Calculated properties

When the reaction cyclo[CCHCH(O)CHCHCH]* + O* → cyclo[CCCH(O)CHCHCH]* + OH* on Mo(321) is calculated with harmonic transition-state theory on rev-vdW-DF2 (remark: this method missed its lab check on barriers), the 200 °C forward rate constant per site at unit coverages, log10(k/s⁻¹) is 1.9, the 300 °C forward rate constant per site at unit coverages, log10(k/s⁻¹) is 3.9, the 400 °C forward rate constant per site at unit coverages, log10(k/s⁻¹) is 5.3 and the log10 of the reverse rate constant in s⁻¹ at 300 °C, per site at unit coverages is 2.3. When surface decomposition of C₂H₂* to CHC* + H* on the Al termination of Al₃Ta(110) is calculated with harmonic transition-state theory on r2SCAN+rVV10//rev-vdW-DF2 (remark: the same calculation in rev-vdW-DF2 missed its lab check on barriers), the 200 °C forward rate constant, log10(k/s⁻¹) is 1.2, the 300 °C forward rate constant, log10(k/s⁻¹) is 3.3, the 400 °C forward rate constant, log10(k/s⁻¹) is 4.8, the log10 of the reverse rate constant in s⁻¹ at 300 °C, per site at unit coverages is 7.4 and the log10 of the reaction probability per gas-surface collision at 300 °C is 0.0.